Calculations on CuC2NH2Br [P-1] with HSE06+SOC yield an intrinsic Seebeck coefficient at 900 K of 339 uV/K.
Calculations on La6Co2Pt [P-31m] with r2SCAN+rVV10 yield a (Vxx − Vyy)/Vzz at the La site of 0.38.
With r2SCAN+SOC, we obtain for orthorhombic Rh3Ni3Sc2 [Pmmm] a MCA constant of 0.25 MJ/m³, an anisotropy energy E_ani of 0.034 meV per magnetic atom, an anisotropy field Ba of 2.4 T, a magnetic hardness parameter of 2.10 and an upper limit of the energy product of 14 kJ/m³.
With r2SCAN+SOC, we obtain for ScTa2Fe9 [R-3m] a tantalum orbital moment m_orb for S ∥ a of -0.037 Bohr magnetons.
Calculations on hexagonal In3AuSr3Ge2 [P-62m] with DFT (r2SCAN) yield an absolute value of eQV_zz/h at the gold nucleus of 28.6 MHz and a highest Au NQR frequency of 14.3 MHz.
Calculations on tetragonal Zr3GeO8 (001) with an orthorhombic zirconium disilicide (010) overlayer with r2SCAN+rVV10 yield a dipole-induced potential shift at the interface of 1.15 eV.
Calculations on monoclinic TiGa2O5 [C2/c] (at 300 K) with DFT (r2SCAN) yield a median MFP of heat-carrying phonons of 4.0 nm, a median speed of heat-carrying phonons of 3.0 km s⁻¹ and a median τ of heat-carrying phonons of 1.2 ps.
With r2SCAN with HSE06 band edges, we obtain for K on Ba's site in Ba2TiO4 [P21/c] (site 4e at 0.31 0.16 0.07, in the growth that favours it most) a defect formation energy at mid-gap of -0.52 eV.
With r2SCAN+rVV10, we obtain for monoclinic SnMgAsP [Cc] a Mg a-axis RMS displacement at 298 K of 0.115 Å, a u_rms(Mg) along b at 298 K of 0.115 Å, a r.m.s. amplitude of thermal vibration of Mg along the c-axis at T = 298 K of 0.119 Å, a Sn a-axis RMS displacement at 298 K of 0.101 Å, a u_rms(Sn) along b at 298 K of 0.102 Å and a r.m.s. amplitude of thermal vibration of Sn along the c-axis at T = 298 K of 0.097 Å.
With HSE06+SOC, we obtain for electrons in ThSiO4 [P21/c] (remark: The electrons are so heavy that they may hop rather than move in bands, which the calculation assumes) a Seebeck coefficient at 600 K and a carrier concentration of 1e+18 cm⁻³ of -820 uV/K, a Seebeck coefficient at 600 K and a carrier concentration of 1e+19 cm⁻³ of -622 uV/K, a Seebeck coefficient at 600 K and a carrier concentration of 1e+20 cm⁻³ of -424 uV/K and a Seebeck coefficient at 600 K and a carrier concentration of 1e+21 cm⁻³ of -226 uV/K.
With r2SCAN+rVV10, we obtain for amorphous Sb34Se66 an electronic dielectric constant of 10.0 and a static dielectric constant ε0 of 23.5.
With DFT (r2SCAN), we obtain for the 197Au Mössbauer parameters of orthorhombic AuNiFe [Imm2] a quadrupole splitting (QS) at the Au site of -1.25 mm/s, an electric field gradient Vzz at Au of -10.9 ×10²¹ V/m² and a (Vxx − Vyy)/Vzz at the Au site of 0.69.
Calculations on orthorhombic Ga4PtNiY2 [Amm2] with DFT (r2SCAN) yield an electric field gradient Vzz at Pt of 12.9 ×10²¹ V/m² and a (Vxx − Vyy)/Vzz at the Pt site of 0.21.
Calculations on rhombohedral MoBe2CsF8 [R-3] with r2SCAN+SOC yield a molybdenum orbital moment m_orb for S ∥ c of -0.070 Bohr magnetons and a molybdenum orbital moment m_orb for S ∥ a of -0.074 Bohr magnetons.
With DFT (r2SCAN), we obtain for monoclinic GaP3O9 [P21/c] (at 600 K) a median MFP of heat-carrying phonons of 4.3 nm and a median τ of heat-carrying phonons of 1.9 ps.
Calculations on Ti3PoCl7 [P3m1] with r2SCAN+U+rVV10 shifted to the HSE06 gap yield a n∞ of 2.16, an ε_inf of 4.65, a refractive index n (λ = 589 nm) of 2.48, a long-wavelength birefringence of 0.126, a birefringence at 589 nm of 0.402 and a lowest photon energy with direct absorption coefficient α_dir ≥ 1 μm⁻¹ of 2.25 eV.